Calculated properties

We ran LAK on r²SCAN geometries on an In atom (bonded to 6 O at 2.08 to 2.33 Å) in non-crystalline In–Ga–Zn oxide with [In]:[Ga]:[Zn] = 2:1:3 (quenched sample no. 5, free of defects) (remark: such values missed their lab check, which had only other elements; a learned potential made the glass) and found that its ¹¹⁵In quadrupolar coupling constant C_Q is 110 MHz. When rhombohedral GeTe (R3m) (polar rhombohedral phase, tension in the [21̄1̄3] direction, other stresses zero) is calculated with HSE06 on r²SCAN geometries (remark: the same calculation in r2SCAN missed its lab check; a rough estimate, from a coarse k-mesh; the functionals may not fail in the same way), the theoretical tensile strength (estimated at the strain of the r2SCAN stress peak) is 1.67 GPa. We ran transition-state theory with Eckart tunneling on PBE0-D3(BJ)//ωB97X-D3(BJ) on the protonolysis reaction ScCl₃ + CH₃C(O)OH → Sc(CH₃C(O)O)Cl₂ + HCl in the gas phase (remark: the same calculation in ωB97M-V missed its lab check on rates; in ωB97M-V at 300 °C it's limited by collisions, so only an upper bound; overstated, as the saddle lies below the reactants) and found that its log10 of the high-pressure-limit rate constant (cm³ molecule⁻¹ s⁻¹) at 100 °C is -9.5, its log10 of the high-pressure-limit rate constant (cm³ molecule⁻¹ s⁻¹) at 200 °C is -9.4, its log10 of the high-pressure-limit rate constant (cm³ molecule⁻¹ s⁻¹) at 300 °C is -9.4 and its log10 of the high-pressure-limit rate constant (cm³ molecule⁻¹ s⁻¹) at 400 °C is -9.4. When perovskite SrZrO₃ with 1 Zr replaced by Sc and 1 O by F in a supercell of 8 formula units (most stable configuration found, fully relaxed, P1 symmetry, pseudocubic a ≤ b ≤ c) is calculated with GGA-PBEsol (remark: the same calculation in PBEsol on the r2SCAN+rVV10 structure missed its lab check), the electronic dielectric constant along a is 4.58, the ε^∞_bb is 4.46 and the high-frequency dielectric constant along c is 4.59. When an O atom (bonded to 1 In, 1 Ga and 1 Zn; 3.72 Å from the defect) at an O vacancy holding one H (charge -1; as H on metal; the missing O was bonded to 2 Ga and 1 Zn; nearest metals Ga at 1.5 Å, Ga at 1.5 Å, Zn at 2.1 Å, Zn at 3.5 Å and Zn at 3.6 Å) in non-crystalline In–Ga–Zn oxide with [In]:[Ga]:[Zn] = 1:4:1 is calculated with LAK on r²SCAN geometries (remark: such values missed their lab check; a learned potential made the glass; metals trap two of the electrons, and in HSE06 such forms are almost never as stable as charge +1), the ¹⁷O QCC (C_Q) is 5.41 MHz. We ran HSE06 on amorphous indium germanium oxide (In:Ge = 5:1 in atomic ratio) with interstitial hydrogen (155-atom cell, configuration 3, Fermi energy at the conduction band edge, ½H₂ reference) (remark: a learned potential made the glass; not checked against measurements) and found that its formation energy E^f[X^q] of the lowest-energy site, q = +1 is -1.23 eV, its formation energy E_f at the most favorable site for charge -1, with the -1 state restricted to the hydride is 1.01 eV and its energy of formation at the most favourable site as a hydroxyl group with two neighbouring trapped electrons (charge -1) is 0.18 eV. When the gas-phase reaction of the precursor Ir(hfac)(CO) with the co-reactant SiH₂Cl₂, giving Ir(SiH₂Cl)(hfac)Cl(CO) by oxidative addition (hfac: hexafluoroacetylacetonate) is calculated with collision theory for hard spheres 5 Å across (remark: not checked against measurements; no saddle was found, and the real rate may be far lower; one step's saddle wasn't found in DFT; may be far slower at low pressure), the common logarithm of an upper bound on the second-order rate coefficient in cm³ molecule⁻¹ s⁻¹ at 100 °C in the infinite-pressure limit is -9.6, the common logarithm of an upper bound on the second-order rate coefficient in cm³ molecule⁻¹ s⁻¹ at 200 °C in the infinite-pressure limit is -9.6, the common logarithm of an upper bound on the second-order rate coefficient in cm³ molecule⁻¹ s⁻¹ at 300 °C in the infinite-pressure limit is -9.5 and the common logarithm of an upper bound on the second-order rate coefficient in cm³ molecule⁻¹ s⁻¹ at 400 °C in the infinite-pressure limit is -9.5. We ran r²SCAN on interstitial Mo in zinc-blende GaAs (F-43m) (in the lowest form on its migration path) (remark: this method missed its lab check) and found that its defect relaxation volume for q = 0 is 7.9 Å3. We ran B2GP-PLYP-D3(BJ)//ωB97X-D3(BJ) on the gas-phase dissociative electron attachment e⁻ + HfH(NMe2)2 → Hf(NMe2)2⁻ + H (remark: not checked against measurements) and found that its thermochemical threshold at 0 K is 2.96 eV. We ran HSE06 on Pt substituting for Ti in tetragonal SrTiO₃ (charge -1, spin 1/2, about C1 symmetry, nucleus: O with 1 Ti at 1.92 Å, 1 Pt at 2.00 Å and 4 Sr at 2.63 to 2.90 Å, 2.0 Å from the atom with the most spin) (remark: some of the distortion may be the host's own) and found that its atomic p spin population ρp (PAW sphere) is 0.008 electrons. When the reaction Si-CH3 + H2S → Si-SH + CH4 of one molecule with one Si-CH3 bond in methyl-terminated OSG (SiCOH) with Me/Si ≈ 0.33 (Si₃₀C₁₀O₅₅H₃₀ cell) (one representative site, d(Si–C) = 1.84 Å, attacked Si bound to 3 O + 1 C, leaving C to 3 H + 1 Si, ∠Si–C–X = 110°, 111°, 111°) is calculated with transition-state theory on r²SCAN+rVV10 (remark: not checked against measurements; the glass is a bond-switching model; the saddle has a second imaginary mode; no tunnelling or back reaction), the pre-exponential factor including the ZPE term at 900 °C (log10 of the value in s⁻¹) is 11.5. We ran LDA on tetragonal P42/nmc ZrO₂ with Mg and W substituting 3.12% and 3.12% of the cations, respectively (zero stress, one Zr₃₀MgWO₆₄ special quasirandom structure (SQS)) (remark: the same calculation in r2SCAN+rVV10 missed its lab check) and found that its energy referenced to the polar Pca21 structure is 5.9 meV per formula unit.